First-principles data

When Au2CdSiS3Te in Cm is calculated with HSE06, the shortest distance from Au to its first shell of neighbours is 2.350 Å and the longest distance from Au to its first shell of neighbours is 2.414 Å.
We ran r2SCAN+SOC on AgAl3Cd4 in P4/mmm and found that its formation energy is 0.1 eV/atom.
We ran HSE06 on AlGeMo in I4mm and found that its volume is 15 Å³/atom.
We ran PET-OMat-S (machine-learned potential) on PdFeO2 in R-3m and found that its lowest optical phonon at the zone centre (negative if imaginary) is 137.1 cm⁻¹.
When Al2InP3 in C2/m (at 0.5 GPa) is calculated with PBEsol (remark: doubtful), the hole mass (harmonic mean over directions) is 0.332 m_e.
When UAuCu4 in F-43m is calculated with HSE06, the density of states within about 0.2 eV of the Fermi level is 1.096 states/eV per atom, the spin polarisation near the Fermi level is 61.30 % and the largest spin moment on one atom is 1.817 μB.
When α-krypton difluoride (at 2 GPa) is calculated with rev-vdW-DF2, the computed band gap is 2.6 eV.
We ran r2SCAN on Fe4Ni5 in I4/mmm and found that its computed band gap is 0.0 eV.
We ran HSE06 on Ba2Cu2HfS5 in C2/m and found that its computed smallest direct gap is 1.429 eV.
We ran r2SCAN on Pb3SSe2 in P-3m1 (-1.5% biaxial strain in the (0001) plane) and found that its volume is 28 Å³/atom.
We ran PET-OMat-S (machine-learned potential) on ZrCo7 in Fm-3m and found that its formation energy is 0.0 eV/atom.
When AsS2 in P63/mmc is calculated with HSE12s, the computed band gap is 0.0 eV.
When PtW8 in I4/mmm (at 4 GPa) is calculated with r2SCAN, the density of states within about 0.2 eV of the Fermi level is 0.732 states/eV per atom.
When Na4O5Te in I4 (+1% biaxial strain in the (110) plane, other dimensions held) is calculated with PBEsol, the computed smallest direct gap is 1.924 eV.
When Cu4Ge2Ni5Sb in P3m1 is calculated with PBEsol, the volume is 12 Å³/atom.
We ran r2SCAN+rVV10 on Nb2SSeTe2 in P3m1 (P3m1 order with 10% unlike pairs) and found that its volume is 24 Å³/atom.